Calculated properties

When the gas-phase dissociative electron attachment e⁻ + PhEt → CH2Ph + CH3⁻ (parent molecule: ethylbenzene) is calculated with ωB97M-V//ωB97X-D3(BJ) (remark: not checked against measurements), the thermochemical reaction threshold ΔE(0 K) is 3.27 eV.